Calculated properties

Cr-Au compound CrAu$_3$ (Pm$\bar{3}$m, cubic) by DFT (PBEsol) (remark: not the ground state) => calculated band gap 0.00 eV
2H-WSe$_2$, at a pressure of 0.5 GPa by HSE06+D3(BJ) => calculated band gap 1.44 eV; vs experiment: WSe2 (P63/mmc) at ambient pressure: band gap 1.22 eV (indirect)
CsRb2InBr4 (P2/m), +2.4% uniaxial strain along [010] by r2SCAN meta-GGA => calculated band gap 3.47 eV
MgZn5Se6 (Cm) by HSE06 hybrid DFT => calculated band gap 2.48 eV
CdGaAlSTe$_3$ (P1, triclinic) by HSE06 hybrid DFT => calculated band gap 2.42 eV
CdMgAsO$_4$F (C2/c, monoclinic) by HSE06 hybrid DFT => calculated band gap 4.44 eV
SrGeTe$_2$ (R$\bar{3}$m, rhombohedral), constrained to the CaGeTe$_2$ lattice by DFT (PBEsol) => calculated band gap 1.44 eV
GaAlPAs (R3m, rhombohedral), [0001] axis strained uniaxially by -1% by HSE06 hybrid DFT => calculated band gap 2.06 eV
Ir2CuNiAl4 (C222) by HSE06 hybrid DFT => calculated band gap 0.00 eV
Ta$_3$NbAsP$_3$ (Cm, monoclinic) by HSE06 hybrid DFT => calculated band gap 0.00 eV
Cu$_2$ZnSnS$_3$Se (P1, triclinic), [010] axis strained uniaxially by -1% by evGW@r2SCAN => calculated band gap 0.62 eV
NaTlSeTe (I2$_1$2$_1$2$_1$, orthorhombic) by DFT (PBEsol) => calculated band gap 0.68 eV
Mg-Sr-Cu compound MgSrCu$_2$ (P6$_3$/mmc, hexagonal), constrained to the MgLaCu$_2$ lattice by DFT (PBEsol) => calculated band gap 0.00 eV
CaMgSbCl (R$\bar{3}$m, rhombohedral) by DD-r2SCANH+SOC => calculated band gap 2.44 eV
yttrium gallium oxide (YGaO$_3$) (R$\bar{3}$c, rhombohedral), constrained to the LaGaO$_3$ lattice by HSE06 hybrid DFT => calculated band gap 5.07 eV
titanium lead boride (Ti$_3$PbB) (Pm$\bar{3}$m, cubic) by HSE06 hybrid DFT => calculated band gap 0.00 eV